First-principles data

Within r²SCAN+rVV10, the reaction O-H* + AlHMe2 → O-AlMe2* + H2 (first ligand exchange) on hydroxylated α-Al2O3(0001), with 15.3 bridging OH per nm² (1.37 nm² cell) is found to have a slab HOMO energy vs. vacuum before reaction of -5.57 eV and an E<sub>LUMO</sub> − E<sub>vac</sub> of the slab before reaction of -0.60 eV.
The reaction O-Sn(NMe2)3* + N2H4 → O-Sn(NMe2)2(NHNH2)* + HNMe2 (co-reactant's ligand exchange; following O-H* + Sn(NMe2)4 → O-Sn(NMe2)3* + HNMe2; the grafted Sn is bonded to one O of the surface) on α-cristobalite SiO<sub>2</sub>(101) surface with 4.9 single silanol groups/nm² (A<sub>cell</sub> = 1.63 nm²) was studied in r²SCAN+rVV10, where its slab HOMO energy vs. vacuum before reaction equals -5.10 eV, its E<sub>LUMO</sub> − E<sub>vac</sub> of the slab before reaction equals -1.63 eV, its highest occupied level of the slab relative to the vacuum level after the reaction and removal of any gaseous product equals -5.37 eV and its energy of the slab's lowest unoccupied state relative to the vacuum level after reaction and removal of any gas-phase product equals -1.90 eV.